We ran r2SCAN on ClI5Lu2 (F222) and found that its G is 3 GPa and its Young's modulus E is 7 GPa. We ran r2SCAN on OTa8Ti2 (C2/m) and found that its G is 62 GPa and its Young's modulus E is 167 GPa. When BaNd2O5Pd (P4/mbm) is calculated with r2SCAN, the G is 60 GPa and the Young's modulus E is 158 GPa. We ran r²SCAN+rVV10 on OSc2Se2 (C2/m) and found that its G is 50 GPa and its Young's modulus E is 124 GPa. When Ga3Mo4SSe10 (P321) is calculated with r²SCAN+rVV10, the G is 18 GPa and the Young's modulus E is 47 GPa. We ran r²SCAN+U on MnNiO6Tl2 (R3) and found that its G is 53 GPa and its Young's modulus E is 142 GPa. We ran r2SCAN on Ca2FN4NaZn4 (P21/m) and found that its G is 64 GPa and its Young's modulus E is 160 GPa. When Al6Sb4Te3 (R3) is calculated with r²SCAN+rVV10, the G is 26 GPa and the Young's modulus E is 65 GPa.